Computed values

crystal; symmetry; theory; cell volume per atom [Å^3/atom]
tetragonal Zr4RuRh; P4/mmm, No. 123; PET-OMAD-S (machine-learned potential); 18
triclinic ordered Cs0.75Rb0.25Hg; P1, No. 1; PBEsol; 45
Cs2BaI4; C2/m; r2SCAN; 53
monoclinic Ba2Cu2Cd2S5; C2/m, No. 12; MACE-MPA-0 (machine-learned potential); 24